Calculations on a two-dimensional (2D) nanosheet of monoclinic In5GaSe6 [Cm, no. 8] (1L nanosheet) with PET-MAD-S 1.6+D3(BJ) (machine-learned potential) yield a cleavage energy of 0.29 J/m2. With rVV10, we obtain for a two-dimensional (2D) nanosheet of 1T-TiSSe [P3m1, no. 156] (1L nanosheet) a cleavage energy of 0.43 J/m2. With optB88-vdW, we obtain for a two-dimensional (2D) nanosheet of orthorhombic ordered W0.5Mo0.5Se2 [Pmmn, no. 59] (2-layer) a cleavage energy of 0.43 J/m2. Calculations on a two-dimensional (2D) nanosheet of orthorhombic PbBr2 [Pnma, no. 62] (3-layer) with DFT (LDA) yield a cleavage energy of 0.12 J/m2.